Simulation summary

diffusion of nitrogen along the Σ3 (112)[1-10] symmetrical tilt grain boundary in body-centered cubic tungsten by PBEsol (remark: the same calculation in r2SCAN missed its lab check) → excess energy of N on a substitutional site over the most favorable N configuration there 2.17 eV, E(N_i) − E(most stable N state there) 0.00 eV